* orthorhombic BaVO2(SeO3)F in Pbca, orthorhombic: r²SCAN + SOC VB spin splitting 0.00 meV, coefficient α of the SOC-induced valence-band spin splitting 0.00 eV Å, spin splitting Δ_CB 0.00 meV, spin-splitting coefficient α for conduction electrons 0.00 eV Å
* Ba4PbCl10 in R-3m: r²SCAN + SOC VB spin splitting 0.00 meV, coefficient α of the SOC-induced valence-band spin splitting 0.00 eV Å, spin splitting Δ_CB 0.00 meV, spin-splitting coefficient α for conduction electrons 0.00 eV Å
* trigonal LaYTeO6 in P-31c, trigonal: r²SCAN + SOC VB spin splitting 0.00 meV, coefficient α of the SOC-induced valence-band spin splitting 0.00 eV Å, spin splitting Δ_CB 0.00 meV, spin-splitting coefficient α for conduction electrons 0.00 eV Å
* orthorhombic Ba2SrSnS4 in Imma, orthorhombic: r²SCAN + SOC VB spin splitting 0.00 meV, coefficient α of the SOC-induced valence-band spin splitting 0.00 eV Å, spin splitting Δ_CB 0.00 meV, spin-splitting coefficient α for conduction electrons 0.00 eV Å
* orthorhombic Na2(IO3)(OH) in Pmn21, orthorhombic: r²SCAN + SOC VB spin splitting 18 meV, spin splitting Δ_CB 20 meV, spin-splitting coefficient α for conduction electrons 0.22 eV Å
* AuSnSbTe3 in P21/m: r²SCAN + SOC VB spin splitting 0.00 meV, coefficient α of the SOC-induced valence-band spin splitting 0.00 eV Å, spin splitting Δ_CB 0.00 meV, spin-splitting coefficient α for conduction electrons 0.00 eV Å
* triclinic Bi6Ti3TeO18 in P1, triclinic: r²SCAN + SOC VB spin splitting 8 meV, spin splitting Δ_CB 5 meV, spin-splitting coefficient α for conduction electrons 0.19 eV Å
* rhombohedral Cs2Li2ZnF6 in R-3m, rhombohedral: r²SCAN + SOC VB spin splitting 0.00 meV, coefficient α of the SOC-induced valence-band spin splitting 0.00 eV Å, spin splitting Δ_CB 0.00 meV, spin-splitting coefficient α for conduction electrons 0.00 eV Å
* Na3VO4·3H2O in R3: r²SCAN + SOC VB spin splitting 0.00 meV, spin splitting Δ_CB 5 meV, spin-splitting coefficient α for conduction electrons 0.10 eV Å
* hexagonal Sb5O7I in P-62c, hexagonal: r²SCAN + SOC VB spin splitting 0.00 meV, spin splitting Δ_CB 0.00 meV, spin-splitting coefficient α for conduction electrons 0.11 eV Å
* monoclinic Lu2MoO6 in C2/c, monoclinic: r²SCAN + SOC VB spin splitting 0.00 meV, coefficient α of the SOC-induced valence-band spin splitting 0.00 eV Å, spin splitting Δ_CB 0.00 meV, spin-splitting coefficient α for conduction electrons 0.00 eV Å
* cubic Rb2CaGeI6 in Fm-3m, cubic: r²SCAN + SOC VB spin splitting 0.00 meV, coefficient α of the SOC-induced valence-band spin splitting 0.00 eV Å, spin splitting Δ_CB 0.00 meV, spin-splitting coefficient α for conduction electrons 0.00 eV Å